Q: What does HSE06 (partly with r2SCAN force constants) + T-matrix and Boltzmann transport give for Be(C) in 4H-carborundum (4H polytype, quasi-cubic (k) C site, charge +4, Be relaxed off the site, like an interstitial beside a vacancy, no free-carrier scattering, 1e20 defects/cm³) (remark: the same calculation in r2SCAN missed its lab check on dopants that give free carriers; the defect's scattering is probably a little low; from a small supercell, whose images affect the defect strongly)?
A: The lattice thermal conductivity at 300 K (perpendicular to c) is 206 W/(m K) and the lattice thermal conductivity at 300 K (along c) is 183 W/(m K).